We ran HSE06 on interstitial B in a stack of monoclinic ZrO<sub>2</sub>(010) between TiN(001) electrodes with 5.5 extra O per nm² (N = 9.2×10¹³ cm⁻², 1.2 Å from the electrode's outermost plane at interface 1) (remark: one site in one model; includes a wider rearrangement of the stack; only its sign was checked against measurements) and found that its shift in electron barrier height (positive if the EWF increases) is -0.11 eV. When interstitial O in a stack of monoclinic HfO2(001) between TiN(111) electrodes (0.9 Å from the electrode's outer plane at interface 1, 6.3×10¹³ per cm²) is calculated with r²SCAN (remark: one site in one model; only its sign was checked against measurements), the shift in electron barrier height (positive if the EWF increases) is 0.04 eV. When La on Hf's site in a stack of orthorhombic Hf0.5Zr0.5O2 between TiN(111) electrodes with 5.6 more O per nm² (2.8 Å from the electrode's outer plane at interface 1, at a site bonded to 7 O, 6.3×10¹³ per cm²) is calculated with PBEsol (remark: one site in one model; the oxide holds a little charge at the Fermi level; only its sign was checked against measurements), the shift in electron barrier height (positive if the EWF increases) is 0.08 eV.